formula, space group, case, functional, remark, result
GeSi2O6, C2, "Sb substituting for Ge, 1 in 4", LAK, -, calculated max. energy gap near EF 2.171 eV; calculated ε(lowest unoccupied) − ε(highest occupied) 1.522 eV
Ga4PAsSb2, Cm, "(010) surface, 10.3 Å film", PET-OMat-S (machine-learned potential), -, surface energy γ 0.46 J/m2
yttrium scandium nitride YScN2, "P4/mmm, #123", "(110) face, t_film = 16.6 Å", PBE, -, nearest-neighbor distance averaged over all atoms 2.294 Å; extent of the slab's atomic coordinates along the surface normal 14.29 Å; shortest interatomic distance 2.149 Å
Zr2Sn2S3Se5, "P1, #1", "point defect S_Se^× (site 1 of 5), 24-atom supercell", PBE+D3(BJ), -, calculated max. energy gap near EF 0.396 eV; calculated ε(lowest unoccupied) − ε(highest occupied) 0.396 eV
Si2CGe, "R3m, #160", -, PBE+D3(BJ), -, volume per atom 15.8 A^3/atom
Ge2Sc2Te5, "P-3m1, #164", "point defect V_Te^× (next to 3 Ge and 3 Sc), 36-atom supercell, referenced to the pure elements", vdW-DF-C09, doubtful: it includes the strain energy of another functional's geometry, E_f 2.73 eV
Sn2GeSi5, "Amm2, #38", -, PET-OMat-S (machine-learned potential), -, bulk modulus B0 66 GPa
SnGeSe2, "P4/mmm, #123", -, LDA (VWN), doubtful: it includes the strain energy of another functional's geometry, ΔE_mix vs. Fm-3m SnSe and Fm-3m GeSe 33.61 meV/atom
tungsten carbide W6C5, "C2/m, #12", -, PET-MAD-S 1.6 (machine-learned potential), -, lowest zone-centre optic mode frequency (negative when imaginary) 84.73 cm⁻¹
Si2GeN4, "P21/m, #11", "point defect C_N (site 2 of 4), sublattice concentration 1/16", PBEsol, doubtful, total spin magnetic moment of the cell 0.999 Bohr magnetons
PtNiAl3 intermetallic, -, "(11-20)-cut slab, with a thickness of about 8 Å", r²SCAN, -, density of states N(E) averaged over approximately EF ± 0.2 eV 0.322 states/eV per atom
ThPdSn intermetallic, "F-43m, #216", -, PBEsol, -, volume per atom 25.2 A^3/atom